Formula & Symmetry & Case & Functional & Electron effective mass [m_0] \\
\hline
YLuSe2F2 & R-3m & -1.6% biaxial strain in the (0001) plane & DFT-PBE & 0.49 \\
YGa2Al3N6 & Cm & - & DFT-r2SCAN & 0.26 \\
WSeTe & - & two-dimensional crystal, +2% uniaxial strain in its plane, at right angles to a shortest lattice vector & GLLB-SC & 0.31 \\
Cu$_4$TiS$_4$ & I-42m & -4.5% biaxial strain in the (001) plane & DFT-PBEsol & 0.80 \\